DD-RSH-CAM run on ordered BeGeAs0.5P1.5 [C2], V_As center finished: charge-state transition level (0/+) referenced to the VBM = 0.50 eV, charge-state transition level (0/+) under the CBM = 1.03 eV, charge-state transition level (-/0) referenced to the VBM = 0.97 eV, charge-state transition level (-/0) under the CBM = 0.56 eV
DFT-HSE06 run on ordered AgAlTe1.5S0.5 [C2], Cr_Al center finished: charge-state transition level (0/+) referenced to the VBM = 0.04 eV, charge-state transition level (0/+) under the CBM = 2.11 eV, charge-state transition level (-/0) referenced to the VBM = 0.85 eV, charge-state transition level (-/0) under the CBM = 1.30 eV, charge-state transition level (2-/-) referenced to the VBM = 2.11 eV, charge-state transition level (2-/-) under the CBM = 0.04 eV
DFT-HSE06 run on Rb2Mg5As4 [Cmcm], Ba on Rb's site finished: charge-state transition level (0/+) referenced to the VBM = 2.09 eV, charge-state transition level (0/+) under the CBM = 0.02 eV
r2SCAN+rVV10 with HSE06 band edges run on α-SeSn, V_Sn center finished: charge-state transition level (-/0) referenced to the VBM = 0.01 eV, charge-state transition level (2-/-) referenced to the VBM = 0.02 eV, charge-state transition level (2-/-) under the CBM = 1.02 eV
DFT-HSE06 run on CuPdS3Sb [P212121], Sn_Sb center (remark: further charges may be stable) finished: charge-state transition level (-/0) referenced to the VBM = 0.42 eV, charge-state transition level (-/0) under the CBM = 0.92 eV
DFT-HSE06 run on LiGaSi2O6 [C2/c], F on O's site, site 8f at 0.13 0.26 0.67 (remark: The perfect crystal gains by a distortion that a defect or a carrier set off in another calculation, so it is probably unstable at 0 K, and these numbers are for the undistorted form) finished: charge-state transition level (-/+) referenced to the VBM = 5.37 eV, charge-state transition level (-/+) under the CBM = 1.14 eV
DFT-r2SCAN run on m-HfO2, V_Hf-V_O pair finished: charge-state transition level (3-/2-) referenced to the VBM = 4.30 eV
DFT-HSE06 run on Al7BN8 [Cm], N_B center finished: charge-state transition level (2-/-) referenced to the VBM = 3.53 eV, charge-state transition level (2-/-) under the CBM = 1.52 eV
DFT-HSE06 run on ordered Cd0.5Zn0.5Te [R3m], Li_Cd center finished: charge-state transition level (-/0) referenced to the VBM = 0.06 eV, charge-state transition level (-/0) under the CBM = 1.62 eV
r2SCAN with HSE06 band edges run on monoclinic Al2O9Y4, V_Y center, site 4e at 0.41 0.63 0.06 finished: charge-state transition level (2+/3+) referenced to the VBM = 0.25 eV, charge-state transition level (2+/3+) under the CBM = 5.88 eV, charge-state transition level (+/2+) referenced to the VBM = 0.90 eV, charge-state transition level (+/2+) under the CBM = 5.22 eV, charge-state transition level (0/+) referenced to the VBM = 1.39 eV, charge-state transition level (0/+) under the CBM = 4.73 eV
DFT-HSE06 run on wurtzite BP, S_P center (remark: further charges may be stable) finished: charge-state transition level (0/+) referenced to the VBM = 1.65 eV, charge-state transition level (0/+) under the CBM = 0.06 eV
DFT-HSE06 run on YScO3 [Pnma], interstitial Y finished: charge-state transition level (2+/3+) referenced to the VBM = 4.27 eV, charge-state transition level (2+/3+) under the CBM = 2.06 eV, charge-state transition level (+/2+) referenced to the VBM = 4.78 eV, charge-state transition level (+/2+) under the CBM = 1.55 eV, charge-state transition level (-/+) referenced to the VBM = 5.17 eV, charge-state transition level (-/+) under the CBM = 1.16 eV
DFT-HSE06 run on ordered Ga0.875Al0.125P [F-43m], O_P center, site 16e at 0.38 0.38 0.38 finished: charge-state transition level (0/+) referenced to the VBM = 1.25 eV, charge-state transition level (0/+) under the CBM = 1.02 eV, charge-state transition level (-/0) referenced to the VBM = 1.53 eV, charge-state transition level (-/0) under the CBM = 0.74 eV
r2SCAN with HSE06 band edges run on NbRuSb half-Heusler, C_Sb center finished: charge-state transition level (0/+) referenced to the VBM = 0.41 eV, charge-state transition level (0/+) under the CBM = 0.61 eV, charge-state transition level (-/0) referenced to the VBM = 0.47 eV, charge-state transition level (-/0) under the CBM = 0.55 eV
DFT-HSE06 run on AlN [P42/mnm], S_N center (remark: further charges may be stable) finished: charge-state transition level (-/+) referenced to the VBM = 5.10 eV, charge-state transition level (-/+) under the CBM = 0.10 eV
DFT-HSE06 run on AsInSe3 [C2/m], Sn_As center (remark: further charges may be stable) finished: charge-state transition level (-/+) referenced to the VBM = 0.55 eV, charge-state transition level (-/+) under the CBM = 0.32 eV
r2SCAN+rVV10 with HSE06 band edges run on Ge3TeSe2 [P3m1], F on Te's site finished: charge-state transition level (-/+) referenced to the VBM = 0.38 eV, charge-state transition level (-/+) under the CBM = 0.32 eV
r2SCAN with HSE06 band edges run on Ga3AlO6 [R-3], Ho on Ga's site, site 6c at 0 0 0.18 (remark: 4f levels left out) finished: charge-state transition level (0/+) referenced to the VBM = 0.90 eV, charge-state transition level (0/+) under the CBM = 4.38 eV
r2SCAN with HSE06 band edges run on O3SrZr [Pnma], Sr_Zr center (remark: further charges may be stable) finished: charge-state transition level (2-/-) referenced to the VBM = 1.32 eV, charge-state transition level (2-/-) under the CBM = 3.99 eV
DFT-HSE06 run on InNbO4 [P2/c], interstitial O finished: charge-state transition level (+/2+) referenced to the VBM = 1.12 eV, charge-state transition level (+/2+) under the CBM = 3.75 eV, charge-state transition level (0/+) referenced to the VBM = 1.28 eV, charge-state transition level (0/+) under the CBM = 3.59 eV, charge-state transition level (2-/0) referenced to the VBM = 2.88 eV, charge-state transition level (2-/0) under the CBM = 2.00 eV
r2SCAN with HSE06 band edges run on GaNbO4 [C2/m], W_Nb center (remark: further charges may be stable) finished: charge-state transition level (0/+) referenced to the VBM = 4.12 eV, charge-state transition level (0/+) under the CBM = 1.00 eV
PBE0 run on rutile O2Sn, F_O-V_Sn pair (remark: the host may rearrange around F_O–v_Sn(0); F_O–v_Sn can rearrange into a lower defect) finished: charge-state transition level (2-/0) referenced to the VBM = 2.34 eV
r2SCAN with HSE06 band edges run on BiO4Sc [Cmmm], Sn_Bi center (remark: further charges may be stable) finished: charge-state transition level (-/0) referenced to the VBM = 0.63 eV, charge-state transition level (-/0) under the CBM = 1.12 eV
r2SCAN+rVV10 with HSE06 band edges run on HfS3Sn [Pnma], Sn_S center, site 4c at 0.17 0.25 0.49 (remark: further charges may be stable) finished: charge-state transition level (3+/4+) referenced to the VBM = 0.54 eV, charge-state transition level (3+/4+) under the CBM = 1.13 eV, charge-state transition level (2+/3+) referenced to the VBM = 0.64 eV, charge-state transition level (2+/3+) under the CBM = 1.03 eV, charge-state transition level (+/2+) referenced to the VBM = 0.85 eV, charge-state transition level (+/2+) under the CBM = 0.82 eV
r2SCAN with HSE06 band edges run on 3R-CuInO2, O_i center finished: charge-state transition level (0/+) referenced to the VBM = 0.66 eV, charge-state transition level (0/+) under the CBM = 1.03 eV
DFT-HSE06 run on ordered CdTe0.25Se0.75 [P-43m], Li_Cd center (remark: further charges may be stable) finished: charge-state transition level (-/+) referenced to the VBM = 0.21 eV, charge-state transition level (-/+) under the CBM = 1.21 eV
DD-RSH-CAM run on Bi2DyIO4 [P4/mmm], V_I center (remark: 4f levels left out) finished: charge-state transition level (0/+) referenced to the VBM = 2.60 eV, charge-state transition level (0/+) under the CBM = 0.00 eV
r2SCAN with HSE06 band edges run on Al7N8Y [Cm], Zr_Y center (remark: further charges may be stable) finished: charge-state transition level (0/+) referenced to the VBM = 4.06 eV, charge-state transition level (0/+) under the CBM = 0.47 eV
r2SCAN+rVV10 with HSE06 band edges run on NaP15 [P-1], Se on P's site, site 2i at 0.11 0.91 0.35 finished: charge-state transition level (0/+) referenced to the VBM = 1.48 eV, charge-state transition level (0/+) under the CBM = 0.56 eV, charge-state transition level (-/0) referenced to the VBM = 1.79 eV, charge-state transition level (-/0) under the CBM = 0.25 eV
DD-RSH-CAM run on MoO12Se3Y2 [P-1], Y_i center finished: charge-state transition level (+/3+) referenced to the VBM = 2.84 eV, charge-state transition level (+/3+) under the CBM = 2.53 eV, charge-state transition level (0/+) referenced to the VBM = 3.63 eV, charge-state transition level (0/+) under the CBM = 1.75 eV
r2SCAN with HSE06 band edges run on Bi2F2O9Rb2Se3 [Cm], Rb_Bi center, site 2a at 0.71 0 0.18 (remark: further charges may be stable) finished: charge-state transition level (2-/-) referenced to the VBM = 1.35 eV, charge-state transition level (2-/-) under the CBM = 3.18 eV
DFT-HSE06 run on Mg3P2 [Ia-3], Sc on Mg's site (remark: further charges may be stable) finished: charge-state transition level (0/+) referenced to the VBM = 2.20 eV, charge-state transition level (0/+) under the CBM = 0.04 eV